Formula & Symmetry & Functional & Density-of-states mass of the holes in HSE06 [mₑ] \\
\hline
stannite Cu2ZnSiTe4 & I-42m & HSE06 with spin-orbit coupling where it matters, at 300 K & 0.42 \\
Mg2SrSb2 & P-3m1 & HSE06 with spin-orbit coupling where it matters, at 300 K & 0.55 \\